| formula | symmetry | case | theory | remark | result |
|---|---|---|---|---|---|
| Sr2DyNbO6 | P21/c | Sr on Dy's site | r²SCAN with HSE06 band edges | - | N$_{unpaired}$ (excluding 4f, q = +1) 0.00; N$_{unpaired}$ (excluding 4f, q = 0) 1; N$_{unpaired}$ (excluding 4f, q = -1) 0.00 |
| NaNdTiO4 | P4/nmm | Na on Nd's site | r²SCAN with HSE06 band edges | The perfect crystal gains by a distortion that a defect or a carrier set off in another calculation, so it is probably unstable at 0 K, and these numbers are for the undistorted form | N$_{unpaired}$ (excluding 4f, q = 0) 0.00; N$_{unpaired}$ (excluding 4f, q = -1) 1; N$_{unpaired}$ (excluding 4f, q = -2) 0.00 |
| rhombohedral RbSmO$_2$ | R-3m | rubidium-on-samarium antisite | r²SCAN with HSE06 band edges | further charges may be stable | N$_{unpaired}$ (excluding 4f, q = -1) 1; N$_{unpaired}$ (excluding 4f, q = -2) 0.00 |
| RbDyS2 | R-3m | Mg on Dy's site | r²SCAN+rVV10 with HSE06 band edges | - | N$_{unpaired}$ (excluding 4f, q = +1) 0.00; N$_{unpaired}$ (excluding 4f, q = 0) 1; N$_{unpaired}$ (excluding 4f, q = -1) 0.00 |
| anti-CdCl2-type Cs$_2$O | R-3m | thulium-for-cesium substitution | r²SCAN+rVV10 with HSE06 band edges | further charges may be stable | N$_{unpaired}$ (excluding 4f, q = +2) 0.00; N$_{unpaired}$ (excluding 4f, q = +1) 1; N$_{unpaired}$ (excluding 4f, q = 0) 0.00 |
| Rb2TbYO4 | P-3m1 | Rb on Tb's site | r²SCAN with HSE06 band edges | further charges may be stable | N$_{unpaired}$ (excluding 4f, q = -1) 1; N$_{unpaired}$ (excluding 4f, q = -2) 0.00 |
| tetragonal Ag$_2$ZnSnS$_4$ | I-4 | gadolinium-for-silver substitution, 2c position, (x, y, z) = (0, 0.5, 0.25) | r²SCAN with HSE06 band edges | - | N$_{unpaired}$ (excluding 4f, q = +2) 0.00; N$_{unpaired}$ (excluding 4f, q = +1) 1; N$_{unpaired}$ (excluding 4f, q = 0) 0.00 |
| BaTb2S4 | Pnma | interstitial Tb | r²SCAN+rVV10 with HSE06 band edges | further charges may be stable | N$_{unpaired}$ (excluding 4f, q = +3) 0.00; N$_{unpaired}$ (excluding 4f, q = +2) 1 |
| rhombohedral NaSmSe$_2$ | R-3m | zirconium-for-samarium substitution | r²SCAN+rVV10 with HSE06 band edges | further charges may be stable | N$_{unpaired}$ (excluding 4f, q = +1) 0.00; N$_{unpaired}$ (excluding 4f, q = 0) 1 |
| rhombohedral NaDySe$_2$ | R-3m | zirconium-for-dysprosium substitution | r²SCAN+rVV10 with HSE06 band edges | further charges may be stable | N$_{unpaired}$ (excluding 4f, q = +1) 0.00; N$_{unpaired}$ (excluding 4f, q = 0) 1 |
| α-Ga2O3 | R-3c | Tm on Ga's site | r²SCAN with HSE06 band edges | - | N$_{unpaired}$ (excluding 4f, q = +1) 1; N$_{unpaired}$ (excluding 4f, q = 0) 0.00 |
| brownmillerite Ca$_2$Al$_2$O$_5$ | - | praseodymium-for-calcium substitution | r²SCAN with HSE06 band edges | - | N$_{unpaired}$ (excluding 4f, q = +1) 0.00; N$_{unpaired}$ (excluding 4f, q = 0) 1; N$_{unpaired}$ (excluding 4f, q = -1) 0.00; N$_{unpaired}$ (excluding 4f, q = -2) 1 |